Task: estimate the r²SCAN+rVV10 result for a single Al atom adsorbed at the B step edge (triangular microfacet) of Zn(0001) (remark: the adatom is metastable, as it's lower once it enters or rearranges the surface).
Answer: distance to the nearest Zn atom (at the step's foot) 2.58 Å, Bader charge (at the step's foot) 0.63 e and magnitude of its Hirshfeld spin moment (at the step's foot) 0.00 μB